Calculated properties

At the DFT (r2SCAN) level, the (301) face of CrPd$_8$ (No. 139) (remark: on (301), with the saddle 0.82 eV below the gas) shows a r2SCAN H$_2$S(g) dissociative chemisorption barrier of 0.00 eV. According to the study of a molecule's splitting in DFT (r²SCAN, on a path from the gas that only a learned potential relaxed), the (20$\bar{1}$) face of Sr$_2$PdIn$_3$ (No. 8) (remark: on the first side of (20−1)) has a r2SCAN H$_2$S(g) dissociative chemisorption barrier of 0.00 eV. According to the study of a molecule's splitting in DFT (r²SCAN, on a path from the gas that only a learned potential relaxed), the (011) face of SrNi$_3$B (No. 74) (remark: on (011)) has a r2SCAN H$_2$S(g) dissociative chemisorption barrier of 0.00 eV. At the DFT (r2SCAN) level, the (010) face of HoNiAl$_4$ (No. 63) (remark: on (010), with the saddle 0.60 eV below the gas) shows a r2SCAN H$_2$S(g) dissociative chemisorption barrier of 0.00 eV. According to DFT (r2SCAN), the (221) face of CaCoPt$_2$Si$_2$ (No. 65) (remark: on (221), with the saddle 0.59 eV below the gas) has a r2SCAN H$_2$S(g) dissociative chemisorption barrier of 0.00 eV. According to DFT (r2SCAN), the (001) face of Pd$_5$TlAs (No. 123) (remark: on the Pd side of (001), with the saddle 0.46 eV below the gas) has a r2SCAN H$_2$S(g) dissociative chemisorption barrier of 0.00 eV. According to DFT (r2SCAN), the (114) face of MgPd$_6$In (No. 107) (remark: on the first side of (114), with the saddle 0.67 eV below the gas) has a r2SCAN H$_2$S(g) dissociative chemisorption barrier of 0.00 eV. At the the study of a molecule's splitting in DFT (r²SCAN, on a path from the gas that only a learned potential relaxed) level, the (001) surface of TaWNi6 (Pmm2) (remark: on the second side of (001)) shows a r2SCAN H$_2$S(g) dissociative chemisorption barrier of 0.00 eV.